{"compound": "attack of HF(aq) that breaks the Si–N bond of SiH(OH)₂-NHSiH₃ (a cluster representing silicon nitride)", "system": "3 additional explicit water molecules, 1 M etchant, associative mechanism", "method": "ωB97M-V/SMD//B3LYP-D4", "remark": "this method missed its lab check; ωB97M-V's Si-N barriers are far below those from measured etch rates", "gas-phase electronic part of the Gibbs energy barrier at 25 °C [kJ/mol]": -16.7, "continuum solvation part of the Gibbs energy barrier at 25 °C [kJ/mol]": -7.1, "zero-point part of the Gibbs energy barrier at 25 °C [kJ/mol]": 17.9, "thermal enthalpy part of the Gibbs energy barrier at 25 °C [kJ/mol]": -2.1, "entropic (-TΔS) part of the Gibbs energy barrier at 25 °C [kJ/mol]": 55.5}
{"compound": "Si–H oxidation in SiH₂(SiH₃)–H (Si cluster model) by H₂O₂(aq)", "system": "concerted oxidation with 3 additional explicit waters, etchant concentration 1 mol L⁻¹", "method": "ωB97M-V/SMD//B3LYP-D4", "remark": "this method missed its lab check", "gas-phase electronic part of the Gibbs energy barrier at 25 °C [kJ/mol]": 76.8, "continuum solvation part of the Gibbs energy barrier at 25 °C [kJ/mol]": 24.5, "zero-point part of the Gibbs energy barrier at 25 °C [kJ/mol]": -1.8, "thermal enthalpy part of the Gibbs energy barrier at 25 °C [kJ/mol]": 0.3, "entropic (-TΔS) part of the Gibbs energy barrier at 25 °C [kJ/mol]": 45.3}
{"compound": "Si–O scission by HF(aq) in SiF₃-OPO(OH)₂ (PSG cluster model)", "system": "3 additional explicit water molecules, 1 M etchant, associative mechanism", "method": "ωB97M-V/SMD//B3LYP-D4", "remark": "this method missed its lab check", "gas-phase electronic part of the Gibbs energy barrier at 25 °C [kJ/mol]": 122.9, "continuum solvation part of the Gibbs energy barrier at 25 °C [kJ/mol]": -79.6, "zero-point part of the Gibbs energy barrier at 25 °C [kJ/mol]": -4.4, "thermal enthalpy part of the Gibbs energy barrier at 25 °C [kJ/mol]": -0.9, "entropic (-TΔS) part of the Gibbs energy barrier at 25 °C [kJ/mol]": 1.6}
{"compound": "the aqueous cleavage of the Ti-N bond of Ti(OOH)(OH)2-NHTi(OH)3 (a cluster model of titanium nitride in peroxide) by HCl", "system": "3 further explicit waters, etchant at 1 mol/L, its parts already together, a path on which the metal first binds the new group", "method": "ωB97M-V/SMD//B3LYP-D4", "remark": "this method missed its lab check; the metal has fewer neighbors than in many solids, so may react far more easily than its film; the metal may hold too few waters; ωB97M-V's barriers on metals are below measured ones; forms with a further bridge, which can be much lower, were left out", "gas-phase electronic part of the Gibbs energy barrier at 25 °C [kJ/mol]": 31.9, "continuum solvation part of the Gibbs energy barrier at 25 °C [kJ/mol]": 13.2, "zero-point part of the Gibbs energy barrier at 25 °C [kJ/mol]": -9.2, "thermal enthalpy part of the Gibbs energy barrier at 25 °C [kJ/mol]": -2.1, "entropic (-TΔS) part of the Gibbs energy barrier at 25 °C [kJ/mol]": 4.0}
{"compound": "the aqueous cleavage of the Ga-N bond of GaCl2(H2O)-NH2 (a cluster model of GaN) by water", "system": "3 further explicit waters, in pure water, hydrolysis", "method": "ωB97M-V/SMD//B3LYP-D4", "remark": "this method missed its lab check; the metal has fewer neighbors than in many solids, so may react far more easily than its film; the metal may hold too few waters; ωB97M-V's barriers on metals are below measured ones", "gas-phase electronic part of the Gibbs energy barrier at 25 °C [kJ/mol]": -50.3, "continuum solvation part of the Gibbs energy barrier at 25 °C [kJ/mol]": 59.7, "zero-point part of the Gibbs energy barrier at 25 °C [kJ/mol]": -0.3, "thermal enthalpy part of the Gibbs energy barrier at 25 °C [kJ/mol]": 2.6, "entropic (-TΔS) part of the Gibbs energy barrier at 25 °C [kJ/mol]": 37.6}
{"compound": "cleavage of the Si–Si bond in the Si cluster model Si(SiH₃)F₂-SiH₃ by HF in water", "system": "2 additional explicit water molecules, 1 M etchant, associative mechanism", "method": "ωB97M-V/SMD//B3LYP-D4", "remark": "this method missed its lab check", "gas-phase electronic part of the Gibbs energy barrier at 25 °C [kJ/mol]": 108.2, "continuum solvation part of the Gibbs energy barrier at 25 °C [kJ/mol]": -72.3, "zero-point part of the Gibbs energy barrier at 25 °C [kJ/mol]": 3.5, "thermal enthalpy part of the Gibbs energy barrier at 25 °C [kJ/mol]": -0.6, "entropic (-TΔS) part of the Gibbs energy barrier at 25 °C [kJ/mol]": 50.4}
{"compound": "Ga-As bond breaking by acid hydrolysis (H₃O⁺, aqueous) in the Ga(OH)₂(H₂O)-AsH₂ cluster model of GaAs", "system": "1 further explicit water, etchant at 1 mol/L, hydrolysis", "method": "ωB97M-V/SMD//B3LYP-D4", "remark": "this method missed its lab check; the metal has fewer neighbors than in many solids, so may react far more easily than its film; the metal may hold too few waters; with so few waters the separated reactants lie too high, so the etchant seems too reactive; ωB97M-V's barriers on metals are below measured ones", "gas-phase electronic part of the Gibbs energy barrier at 25 °C [kJ/mol]": 196.3, "continuum solvation part of the Gibbs energy barrier at 25 °C [kJ/mol]": -105.7, "zero-point part of the Gibbs energy barrier at 25 °C [kJ/mol]": -16.1, "thermal enthalpy part of the Gibbs energy barrier at 25 °C [kJ/mol]": 0.7, "entropic (-TΔS) part of the Gibbs energy barrier at 25 °C [kJ/mol]": -2.2}
{"compound": "scission of the Si-N bond of Si(NHSiH₃)₂(OH)-NHSiH₃ (a Si3N4 model cluster) by H₂F₃⁻ in aqueous solution", "system": "3 additional explicit water molecules, 1 M etchant, associative mechanism", "method": "ωB97M-V/SMD//B3LYP-D4", "remark": "this method missed its lab check; ωB97M-V's Si-N barriers are far below those from measured etch rates", "gas-phase electronic part of the Gibbs energy barrier at 25 °C [kJ/mol]": -50.7, "continuum solvation part of the Gibbs energy barrier at 25 °C [kJ/mol]": 12.9, "zero-point part of the Gibbs energy barrier at 25 °C [kJ/mol]": 18.0, "thermal enthalpy part of the Gibbs energy barrier at 25 °C [kJ/mol]": 0.4, "entropic (-TΔS) part of the Gibbs energy barrier at 25 °C [kJ/mol]": 57.1}
{"compound": "H₃O⁺-promoted hydrolysis of the Si–O bond in the Ga silicate model cluster Si(OH)₃-OGa(OH)₂(H₂O) in water", "system": "3 additional explicit water molecules, 1 M etchant, associative mechanism", "method": "ωB97M-V/SMD//B3LYP-D4", "remark": "this method missed its lab check; the metal has fewer neighbors than in many solids, so may react far more easily than its film; the metal may hold too few waters; forms with a further bridge, which can be much lower, were left out", "gas-phase electronic part of the Gibbs energy barrier at 25 °C [kJ/mol]": 55.4, "continuum solvation part of the Gibbs energy barrier at 25 °C [kJ/mol]": 11.8, "zero-point part of the Gibbs energy barrier at 25 °C [kJ/mol]": -8.0, "thermal enthalpy part of the Gibbs energy barrier at 25 °C [kJ/mol]": -3.3, "entropic (-TΔS) part of the Gibbs energy barrier at 25 °C [kJ/mol]": 6.1}
{"compound": "Si-N bond breaking by F⁻(aq) in SiCN modeled as a Si(NH₂)₃-NHCH₃ cluster", "system": "3 additional explicit water molecules, 1 M etchant, associative mechanism", "method": "ωB97M-V/SMD//B3LYP-D4", "remark": "this method missed its lab check; ωB97M-V's Si-N barriers are far below those from measured etch rates", "gas-phase electronic part of the Gibbs energy barrier at 25 °C [kJ/mol]": -34.9, "continuum solvation part of the Gibbs energy barrier at 25 °C [kJ/mol]": 29.8, "zero-point part of the Gibbs energy barrier at 25 °C [kJ/mol]": 16.3, "thermal enthalpy part of the Gibbs energy barrier at 25 °C [kJ/mol]": -6.9, "entropic (-TΔS) part of the Gibbs energy barrier at 25 °C [kJ/mol]": 69.3}
{"compound": "wet-chemical Si-Si bond oxidation by aqueous peracetic acid in a Si(SiH₃)(OH)F-SiH₃ cluster representing silicon", "system": "multistep oxidation in 1 M etchant with 3 extra explicit solvent waters", "method": "ωB97M-V/SMD//B3LYP-D4", "remark": "this method missed its lab check", "gas-phase electronic part of the Gibbs energy barrier at 25 °C [kJ/mol]": 9.1, "continuum solvation part of the Gibbs energy barrier at 25 °C [kJ/mol]": -8.8, "zero-point part of the Gibbs energy barrier at 25 °C [kJ/mol]": 5.4, "thermal enthalpy part of the Gibbs energy barrier at 25 °C [kJ/mol]": -2.0, "entropic (-TΔS) part of the Gibbs energy barrier at 25 °C [kJ/mol]": 57.8}
{"compound": "P–O scission by H₃PO₄(aq) in PO(OH)₂-OSi(OH)₃ (PSG cluster model)", "system": "1 M etchant, +3 explicit H2O, direct reaction, no adduct formed", "method": "ωB97M-V/SMD//B3LYP-D4", "remark": "this method missed its lab check", "gas-phase electronic part of the Gibbs energy barrier at 25 °C [kJ/mol]": 263.8, "continuum solvation part of the Gibbs energy barrier at 25 °C [kJ/mol]": -88.6, "zero-point part of the Gibbs energy barrier at 25 °C [kJ/mol]": -14.6, "thermal enthalpy part of the Gibbs energy barrier at 25 °C [kJ/mol]": 3.9, "entropic (-TΔS) part of the Gibbs energy barrier at 25 °C [kJ/mol]": -11.5}
{"compound": "attack of HF₂⁻ on Si(OH)₃-CH₂SiH₃ (a cluster representing SiC or SiCO) with Si–C cleavage in water", "system": "no further explicit waters, etchant at 1 mol/L, associative path", "method": "ωB97M-V/SMD//B3LYP-D4", "remark": "this method missed its lab check; B3LYP-D4 and ωB97M-V disagree, so the saddle may be misplaced; with so few waters the separated reactants lie too high, so the etchant seems too reactive", "gas-phase electronic part of the Gibbs energy barrier at 25 °C [kJ/mol]": 98.0, "continuum solvation part of the Gibbs energy barrier at 25 °C [kJ/mol]": 27.0, "zero-point part of the Gibbs energy barrier at 25 °C [kJ/mol]": -4.6, "thermal enthalpy part of the Gibbs energy barrier at 25 °C [kJ/mol]": 0.2, "entropic (-TΔS) part of the Gibbs energy barrier at 25 °C [kJ/mol]": 1.0}
{"compound": "aqueous cleavage of the Si-N bond of Si(NH2)2F-NHSiH3 (a cluster model of silicon nitride) by HO2⁻ (keeping its O-O bond)", "system": "3 additional explicit water molecules, 1 M etchant, associative mechanism", "method": "ωB97M-V/SMD//B3LYP-D4", "remark": "this method missed its lab check; probably overstates the barrier, as another protonated group would leave first; ωB97M-V's Si-N barriers are far below those from measured etch rates", "gas-phase electronic part of the Gibbs energy barrier at 25 °C [kJ/mol]": 13.1, "continuum solvation part of the Gibbs energy barrier at 25 °C [kJ/mol]": 39.5, "zero-point part of the Gibbs energy barrier at 25 °C [kJ/mol]": -7.5, "thermal enthalpy part of the Gibbs energy barrier at 25 °C [kJ/mol]": -1.1, "entropic (-TΔS) part of the Gibbs energy barrier at 25 °C [kJ/mol]": 2.3}
{"compound": "OH⁻-induced Si–C bond scission in Si(CH₃)₂(OH)–CH₃ (low-k OSG cluster model) in aqueous solution", "system": "1 M etchant, +3 explicit H2O, direct reaction, no adduct formed", "method": "ωB97M-V/SMD//B3LYP-D4", "remark": "this method missed its lab check; B3LYP-D4 and ωB97M-V disagree, so the saddle may be misplaced", "gas-phase electronic part of the Gibbs energy barrier at 25 °C [kJ/mol]": 24.0, "continuum solvation part of the Gibbs energy barrier at 25 °C [kJ/mol]": 69.6, "zero-point part of the Gibbs energy barrier at 25 °C [kJ/mol]": 4.0, "thermal enthalpy part of the Gibbs energy barrier at 25 °C [kJ/mol]": 3.3, "entropic (-TΔS) part of the Gibbs energy barrier at 25 °C [kJ/mol]": 44.2}
{"compound": "the aqueous cleavage of the Si-O bond of Si(OSiH3)2F-OSiH3 (a cluster model of SiO2) by HF", "system": "3 further explicit waters, etchant at 1 mol/L, associative path", "method": "ωB97M-V/SMD//B3LYP-D4", "remark": "this method missed its lab check", "gas-phase electronic part of the Gibbs energy barrier at 25 °C [kJ/mol]": -11.6, "continuum solvation part of the Gibbs energy barrier at 25 °C [kJ/mol]": -5.4, "zero-point part of the Gibbs energy barrier at 25 °C [kJ/mol]": 6.3, "thermal enthalpy part of the Gibbs energy barrier at 25 °C [kJ/mol]": 2.2, "entropic (-TΔS) part of the Gibbs energy barrier at 25 °C [kJ/mol]": 50.6}
{"compound": "OH⁻-mediated Si–O bond scission in the SiO₂ model cluster Si(OSiH₃)₃-OSiH₃ in water", "system": "3 additional explicit water molecules, 1 M etchant, associative mechanism", "method": "ωB97M-V/SMD//B3LYP-D4", "remark": "this method missed its lab check", "gas-phase electronic part of the Gibbs energy barrier at 25 °C [kJ/mol]": -98.0, "continuum solvation part of the Gibbs energy barrier at 25 °C [kJ/mol]": 68.0, "zero-point part of the Gibbs energy barrier at 25 °C [kJ/mol]": 16.4, "thermal enthalpy part of the Gibbs energy barrier at 25 °C [kJ/mol]": -6.3, "entropic (-TΔS) part of the Gibbs energy barrier at 25 °C [kJ/mol]": 74.1}
{"compound": "Si–Br bond-breaking reaction in water between HF and the SiH₂(SiH₃)–Br cluster model of halogen-etched Si", "system": "3 additional explicit water molecules, 1 M etchant, associative mechanism", "method": "ωB97M-V/SMD//B3LYP-D4", "remark": "this method missed its lab check; rough, as its top isn't a saddle", "gas-phase electronic part of the Gibbs energy barrier at 25 °C [kJ/mol]": 171.2, "continuum solvation part of the Gibbs energy barrier at 25 °C [kJ/mol]": -134.5, "zero-point part of the Gibbs energy barrier at 25 °C [kJ/mol]": -4.2, "thermal enthalpy part of the Gibbs energy barrier at 25 °C [kJ/mol]": -0.6, "entropic (-TΔS) part of the Gibbs energy barrier at 25 °C [kJ/mol]": -1.6}
{"compound": "Ga-O bond breaking by acid hydrolysis (H₃O⁺, aqueous) in the GaF₂(H₂O)-OGa(OH)₂(H₂O) cluster model of Ga₂O₃", "system": "3 more waters included explicitly, 1 mol dm⁻³ etchant, proceeds by hydrolysis", "method": "ωB97M-V/SMD//B3LYP-D4", "remark": "this method missed its lab check; the metal has fewer neighbors than in many solids, so may react far more easily than its film; the metal may hold too few waters; ωB97M-V's barriers on metals are below measured ones; forms with a further bridge, which can be much lower, were left out", "gas-phase electronic part of the Gibbs energy barrier at 25 °C [kJ/mol]": 51.5, "continuum solvation part of the Gibbs energy barrier at 25 °C [kJ/mol]": -12.3, "zero-point part of the Gibbs energy barrier at 25 °C [kJ/mol]": -0.7, "thermal enthalpy part of the Gibbs energy barrier at 25 °C [kJ/mol]": -4.0, "entropic (-TΔS) part of the Gibbs energy barrier at 25 °C [kJ/mol]": 7.2}
{"compound": "HF₂⁻-induced rupture of the Ge–O linkage of GeH₃-OH in aqueous medium", "system": "3 additional explicit water molecules, 1 M etchant, associative mechanism", "method": "ωB97M-V/SMD//B3LYP-D4", "remark": "this method missed its lab check; rough, as its top isn't a saddle", "gas-phase electronic part of the Gibbs energy barrier at 25 °C [kJ/mol]": 20.1, "continuum solvation part of the Gibbs energy barrier at 25 °C [kJ/mol]": -9.6, "zero-point part of the Gibbs energy barrier at 25 °C [kJ/mol]": 4.8, "thermal enthalpy part of the Gibbs energy barrier at 25 °C [kJ/mol]": 2.7, "entropic (-TΔS) part of the Gibbs energy barrier at 25 °C [kJ/mol]": 37.8}
{"compound": "SiON wet-etch step in which H₃PO₄ cleaves the Si-O bond of the model cluster Si(NH₂)(OH)₂-OSiH₃ in water", "system": "3 additional explicit water molecules, 1 M etchant, associative mechanism", "method": "ωB97M-V/SMD//B3LYP-D4", "remark": "this method missed its lab check; probably overstates the barrier, as another protonated group would leave first", "gas-phase electronic part of the Gibbs energy barrier at 25 °C [kJ/mol]": 95.7, "continuum solvation part of the Gibbs energy barrier at 25 °C [kJ/mol]": -25.1, "zero-point part of the Gibbs energy barrier at 25 °C [kJ/mol]": -3.6, "thermal enthalpy part of the Gibbs energy barrier at 25 °C [kJ/mol]": -0.4, "entropic (-TΔS) part of the Gibbs energy barrier at 25 °C [kJ/mol]": 0.8}
{"compound": "scission of the Si-N bond of SiF₃-N(SiH₃)₂ (a Si3N4 model cluster) by OH⁻ in aqueous solution", "system": "3 additional explicit water molecules, 1 M etchant, associative mechanism", "method": "ωB97M-V/SMD//B3LYP-D4", "remark": "this method missed its lab check; ωB97M-V's Si-N barriers are far below those from measured etch rates", "gas-phase electronic part of the Gibbs energy barrier at 25 °C [kJ/mol]": 109.6, "continuum solvation part of the Gibbs energy barrier at 25 °C [kJ/mol]": -16.0, "zero-point part of the Gibbs energy barrier at 25 °C [kJ/mol]": -14.1, "thermal enthalpy part of the Gibbs energy barrier at 25 °C [kJ/mol]": -4.0, "entropic (-TΔS) part of the Gibbs energy barrier at 25 °C [kJ/mol]": 9.8}
{"compound": "the aqueous cleavage of the Si-N bond of Si(CH3)(NH2)2-NHSiH3 (a cluster model of SiCN) by OH⁻", "system": "3 further explicit waters, etchant at 1 mol/L, associative path", "method": "ωB97M-V/SMD//B3LYP-D4", "remark": "this method missed its lab check; ωB97M-V's Si-N barriers are far below those from measured etch rates", "gas-phase electronic part of the Gibbs energy barrier at 25 °C [kJ/mol]": -23.8, "continuum solvation part of the Gibbs energy barrier at 25 °C [kJ/mol]": 24.4, "zero-point part of the Gibbs energy barrier at 25 °C [kJ/mol]": 12.3, "thermal enthalpy part of the Gibbs energy barrier at 25 °C [kJ/mol]": -6.1, "entropic (-TΔS) part of the Gibbs energy barrier at 25 °C [kJ/mol]": 66.9}
{"compound": "Si–O bond cleavage by aqueous F⁻ in the low-k organosilicate cluster model Si(CH₃)(OH)₂-OSi(OH)₃", "system": "3 additional explicit water molecules, 1 M etchant, associative mechanism", "method": "ωB97M-V/SMD//B3LYP-D4", "remark": "this method missed its lab check", "gas-phase electronic part of the Gibbs energy barrier at 25 °C [kJ/mol]": -94.6, "continuum solvation part of the Gibbs energy barrier at 25 °C [kJ/mol]": 69.6, "zero-point part of the Gibbs energy barrier at 25 °C [kJ/mol]": 19.2, "thermal enthalpy part of the Gibbs energy barrier at 25 °C [kJ/mol]": -6.6, "entropic (-TΔS) part of the Gibbs energy barrier at 25 °C [kJ/mol]": 72.1}
{"compound": "cleavage of the Si–F bond in the Si(SiH₃)₃–F cluster model of halogen-etched silicon by OH⁻ in aqueous solution", "system": "4 additional explicit water molecules, 1 M etchant, associative mechanism", "method": "ωB97M-V/SMD//B3LYP-D4", "remark": "this method missed its lab check", "gas-phase electronic part of the Gibbs energy barrier at 25 °C [kJ/mol]": 36.5, "continuum solvation part of the Gibbs energy barrier at 25 °C [kJ/mol]": -15.8, "zero-point part of the Gibbs energy barrier at 25 °C [kJ/mol]": -1.3, "thermal enthalpy part of the Gibbs energy barrier at 25 °C [kJ/mol]": -1.8, "entropic (-TΔS) part of the Gibbs energy barrier at 25 °C [kJ/mol]": 1.9}
{"compound": "HF-mediated In–N bond scission in the InN model cluster In(OH)₂(H₂O)-NHIn(OH)₂(H₂O) in water", "system": "3 additional explicit water molecules, 1 M etchant, pathway in which the metal first binds the incoming group", "method": "ωB97M-V/SMD//B3LYP-D4", "remark": "this method missed its lab check; the metal has fewer neighbors than in many solids, so may react far more easily than its film; the metal may hold too few waters; ωB97M-V's barriers on metals are below measured ones; forms with a further bridge, which can be much lower, were left out", "gas-phase electronic part of the Gibbs energy barrier at 25 °C [kJ/mol]": 50.1, "continuum solvation part of the Gibbs energy barrier at 25 °C [kJ/mol]": 23.7, "zero-point part of the Gibbs energy barrier at 25 °C [kJ/mol]": 0.1, "thermal enthalpy part of the Gibbs energy barrier at 25 °C [kJ/mol]": -3.8, "entropic (-TΔS) part of the Gibbs energy barrier at 25 °C [kJ/mol]": 7.6}
{"compound": "H₃PO₄-mediated Si–N bond scission in the SiCN model cluster Si(OH)₃-N(CH₃)₂ in water", "system": "3 additional explicit water molecules, 1 M etchant, associative mechanism", "method": "ωB97M-V/SMD//B3LYP-D4", "remark": "this method missed its lab check; ωB97M-V's Si-N barriers are far below those from measured etch rates", "gas-phase electronic part of the Gibbs energy barrier at 25 °C [kJ/mol]": 22.0, "continuum solvation part of the Gibbs energy barrier at 25 °C [kJ/mol]": 16.8, "zero-point part of the Gibbs energy barrier at 25 °C [kJ/mol]": -8.4, "thermal enthalpy part of the Gibbs energy barrier at 25 °C [kJ/mol]": 0.4, "entropic (-TΔS) part of the Gibbs energy barrier at 25 °C [kJ/mol]": -1.3}
{"compound": "the aqueous cleavage of the Si-Ge bond of Si(OSiH3)3-GeH3 (a cluster model of SiGe under its native oxide) by F⁻", "system": "3 further explicit waters, etchant at 1 mol/L, associative path", "method": "ωB97M-V/SMD//B3LYP-D4", "remark": "this method missed its lab check; rough, as its top isn't a saddle; ωB97M-V's barriers for Ge and SiGe are far above those from measured etch rates", "gas-phase electronic part of the Gibbs energy barrier at 25 °C [kJ/mol]": -34.1, "continuum solvation part of the Gibbs energy barrier at 25 °C [kJ/mol]": 2.3, "zero-point part of the Gibbs energy barrier at 25 °C [kJ/mol]": 13.0, "thermal enthalpy part of the Gibbs energy barrier at 25 °C [kJ/mol]": -1.7, "entropic (-TΔS) part of the Gibbs energy barrier at 25 °C [kJ/mol]": 63.2}
{"compound": "scission of the Si-N bond of Si(NH₂)F₂-NHSiH₃ (a Si3N4 model cluster) by HF₂⁻ in aqueous solution", "system": "3 additional explicit water molecules, 1 M etchant, associative mechanism", "method": "ωB97M-V/SMD//B3LYP-D4", "remark": "this method missed its lab check; ωB97M-V's Si-N barriers are far below those from measured etch rates", "gas-phase electronic part of the Gibbs energy barrier at 25 °C [kJ/mol]": 38.2, "continuum solvation part of the Gibbs energy barrier at 25 °C [kJ/mol]": -7.9, "zero-point part of the Gibbs energy barrier at 25 °C [kJ/mol]": -2.7, "thermal enthalpy part of the Gibbs energy barrier at 25 °C [kJ/mol]": -4.9, "entropic (-TΔS) part of the Gibbs energy barrier at 25 °C [kJ/mol]": 10.3}
{"compound": "Si-O cleavage by aqueous HF/H₃PO₄ in a Si(OH)₃-OSi(OH)₃ cluster representing SiO₂", "system": "associative mechanism, 3 additional explicit waters, preformed etchant complex at 1 mol/L", "method": "ωB97M-V/SMD//B3LYP-D4", "remark": "this method missed its lab check", "gas-phase electronic part of the Gibbs energy barrier at 25 °C [kJ/mol]": -38.2, "continuum solvation part of the Gibbs energy barrier at 25 °C [kJ/mol]": 12.6, "zero-point part of the Gibbs energy barrier at 25 °C [kJ/mol]": 18.2, "thermal enthalpy part of the Gibbs energy barrier at 25 °C [kJ/mol]": -8.3, "entropic (-TΔS) part of the Gibbs energy barrier at 25 °C [kJ/mol]": 75.4}
{"compound": "the aqueous oxidation of the Si-Si bond of Si(OH)3-SiH3 (a cluster model of silicon) by HO2⁻", "system": "3 further explicit waters, etchant at 1 mol/L, multistep oxidation", "method": "ωB97M-V/SMD//B3LYP-D4", "remark": "this method missed its lab check", "gas-phase electronic part of the Gibbs energy barrier at 25 °C [kJ/mol]": 5.8, "continuum solvation part of the Gibbs energy barrier at 25 °C [kJ/mol]": 26.9, "zero-point part of the Gibbs energy barrier at 25 °C [kJ/mol]": -4.0, "thermal enthalpy part of the Gibbs energy barrier at 25 °C [kJ/mol]": -0.5, "entropic (-TΔS) part of the Gibbs energy barrier at 25 °C [kJ/mol]": 2.8}
{"compound": "attack of HF₂⁻, accompanied by NH₄⁺, that cleaves the Hf–O bond of Hf(OH)₃-OHf(OH)₃ (a molecular model of HfO₂) in water", "system": "reactants plus 3 explicit H2O, preformed etchant complex conc. 1 M, incoming group attaches to the metal first", "method": "ωB97M-V/SMD//B3LYP-D4", "remark": "this method missed its lab check; the metal has fewer neighbors than in many solids, so may react far more easily than its film; the metal may hold too few waters; ωB97M-V's barriers on metals are below measured ones; forms with a further bridge, which can be much lower, were left out", "gas-phase electronic part of the Gibbs energy barrier at 25 °C [kJ/mol]": 43.9, "continuum solvation part of the Gibbs energy barrier at 25 °C [kJ/mol]": 46.4, "zero-point part of the Gibbs energy barrier at 25 °C [kJ/mol]": -5.1, "thermal enthalpy part of the Gibbs energy barrier at 25 °C [kJ/mol]": -2.2, "entropic (-TΔS) part of the Gibbs energy barrier at 25 °C [kJ/mol]": 4.1}